First-principles data

Compound; Space group; System; Theory; Remark; top zone-centre optical mode [1/cm]
Si₃H; -; freestanding sheet, under an in-plane biaxial strain of +2%; DFT-LDA; without LO-TO splitting; 2099
tantalum niobium tungsten carbide (Ta₂NbWC₄); R3m; -; PET-MAD-S 1.6 (machine-learned potential); without LO-TO splitting; 642